{"compound": "GaAlNP", "space_group": "P3m1", "system": "-3% biaxial strain in the (10-10) plane, other dimensions held", "method": "PET-OMAD-S (machine-learned potential)", "softest optical mode frequency at q = 0 (negative if unstable) [cm⁻¹]": 103.8}